Formula; Symmetry; System; Theory; Remark; Result
Sc₃Pd₁₂Sb; P4/mmm; neutral antisite antimony on the palladium sublattice (site 2 of 5), 32-atom cell; r²SCAN+D3(BJ)-ATM+SOC; -; D(E) averaged from about 0.4 eV below to about 0.4 eV above EF 0.465 states/eV per atom
Ta₇V₆; R3̄m; -; HSE06; -; D(E) averaged from about 0.4 eV below to about 0.4 eV above EF 0.707 states/eV per atom
Y₂Pt₃PdGa₄; C222; germanium-on-gallium substitution (site 2 of 3), 1 in 12; r²SCAN+rVV10; -; D(E) averaged from about 0.4 eV below to about 0.4 eV above EF 0.477 states/eV per atom
SrCa5Zn6; Cmmm; -; rev-vdW-DF2; -; D(E) averaged from about 0.4 eV below to about 0.4 eV above EF 0.680 states/eV per atom
Ta₂WVS₈; Imm2; -; r²SCAN+D3(BJ); -; D(E) averaged from about 0.4 eV below to about 0.4 eV above EF 0.509 states/eV per atom
Ta₂VN₃; R32; -; optB86b-vdW; -; "D(E) averaged from about 0.4 eV below to about 0.4 eV above EF 0.111 states/eV per atom; mixing enthalpy with respect to P6̄m2 TaN and P6̄m2 VN 21.67 meV/atom"
Yb₃Pt₄; R3̄; neutral missing platinum atom (site 2 of 3), 28-atom cell; MN12-SX; -; D(E) averaged from about 0.4 eV below to about 0.4 eV above EF 0.323 states/eV per atom
ScFeGe; I4/mmm; silicon-on-germanium substitution, 1 in 10; GGA-PBEsol; -; "D(E) averaged from about 0.4 eV below to about 0.4 eV above EF 0.617 states/eV per atom; spin polarization P close to the Fermi level -16.35 %; total magnetic moment per cell 2.304 μ_B; maximum site-projected spin moment 0.388 μ_B"
ScRh₄Ga₃; Pmmm; neutral carbon interstitial, 32-atom cell; r²SCAN-L; -; D(E) averaged from about 0.4 eV below to about 0.4 eV above EF 0.338 states/eV per atom
beta-ZrSi; Cmcm; Sn substituting for Si, 1 in 12; r²SCAN-L; -; D(E) averaged from about 0.4 eV below to about 0.4 eV above EF 0.364 states/eV per atom
Ti₂HfCN₂; P3̄m1; phosphorus-on-nitrogen substitution (site 3 of 3), 1 in 16; HISS; -; D(E) averaged from about 0.4 eV below to about 0.4 eV above EF 0.258 states/eV per atom
CoPd₅; R32; -; r²SCAN; -; "D(E) averaged from about 0.4 eV below to about 0.4 eV above EF 1.111 states/eV per atom; spin polarization P close to the Fermi level -38.86 %; maximum site-projected spin moment 2.409 μ_B"
SrPdSn; P6̄2m; -; r²SCAN+SOC; -; D(E) averaged from about 0.4 eV below to about 0.4 eV above EF 0.437 states/eV per atom
Mn5PtNi6; Pmmm; -; GGA-PBEsol; -; "D(E) averaged from about 0.4 eV below to about 0.4 eV above EF 0.987 states/eV per atom; spin polarization P close to the Fermi level 24.70 %; maximum site-projected spin moment 3.436 μ_B"
W2N3; Cm; Mo substituting for W (site 1 of 3), 1 in 12; r²SCAN; doubtful: the average over energy may be far from the value at the Fermi level itself, and can even change the other way; D(E) averaged from about 0.4 eV below to about 0.4 eV above EF 0.086 states/eV per atom
trigonal BaSi₂; -; -; r²SCAN; -; D(E) averaged from about 0.4 eV below to about 0.4 eV above EF 0.291 states/eV per atom
Ag9AuSn4; P1; far pair; HSE06; -; D(E) averaged from about 0.4 eV below to about 0.4 eV above EF 0.263 states/eV per atom
delafossite PdCoO₂; R3̄m; platinum-on-palladium substitution, 14.3% Pt; r²SCAN; -; D(E) averaged from about 0.4 eV below to about 0.4 eV above EF 0.172 states/eV per atom
Ti5VC3; Cmmm; Hf substituting for V, 1 in 4; r²SCAN+SOC; -; D(E) averaged from about 0.4 eV below to about 0.4 eV above EF 0.595 states/eV per atom
ZrSb; Cmcm; neutral H interstitial, 36-atom cell; SOGGA; -; D(E) averaged from about 0.4 eV below to about 0.4 eV above EF 0.585 states/eV per atom
VNi₅; Cmmm; -; SCAN+rVV10; -; D(E) averaged from about 0.4 eV below to about 0.4 eV above EF 1.072 states/eV per atom
Pd₅Au₂Cu; Pbam; nickel-on-palladium substitution (site 3 of 3), 1 in 20; r²SCAN; -; "D(E) averaged from about 0.4 eV below to about 0.4 eV above EF 0.891 states/eV per atom; spin polarization P close to the Fermi level -6.52 %; maximum site-projected spin moment 1.232 μ_B"
Sr₃Al₂Si₂; Immm; tin-on-silicon substitution, 10% Sn; r²SCAN; -; D(E) averaged from about 0.4 eV below to about 0.4 eV above EF 0.287 states/eV per atom
W₂TiMoS₈; Pmm2; -; GAM; -; D(E) averaged from about 0.4 eV below to about 0.4 eV above EF 0.288 states/eV per atom